Computed values

Bi2 In3 La1 (001) [C2/c], 13.8 Å film; r2SCAN+SOC; workfunction 4.03 eV
Al1 Hf1 Ir2 Sr1 (100) [I-4m2], 12.7 Å film; optB88-vdW; workfunction 3.20 eV
Ti2W3, (0001) film, about 9 Å thick ({111} on the underlying cubic axes), with Ta for the outermost Ti; HSE06; workfunction 3.56 eV
C3 Cr2 Ti2 (001) [C2/m], 14.4 Å film; r2SCAN (remark: doubtful: the cells may be in different spin or electronic states, so their differences needn't come from the stated change); workfunction 3.90 eV
Al1 La3 O1 (100) [Cmcm], 3.8 Å film; HSE06; workfunction 2.24 eV
Hf1 Nb1 Sn1 (001) [I4/mmm], 15.2 Å film; r2SCAN+SOC; workfunction 3.75 eV
Nb1 O4 V1 (100) [Cmm2], 13.1 Å film; PBEsol; workfunction 4.64 eV
Cu1 Ir4 (101) [I4/m], 9.6 Å film; vdW-DF-cx; workfunction 4.49 eV
Ba2Cu3Se2O2 [I4/mmm], (100) surface, 4.0 Å film; HSE06; workfunction 4.89 eV
C3 Sc2 W2 (001) [C2/m], 10.3 Å film; vdW-DF3-opt1; workfunction 4.52 eV
Cu1 In3 La3 Rh2 (10-10) [P-62m], 6.5 Å film; vdW-DF2; workfunction 3.19 eV
S1 Sb2 Te2, substitutional bismuth on the tellurium site (BiTe) (site 1 of 4) in a sheet, 1 in 8; BLYP (remark: doubtful); workfunction 4.82 eV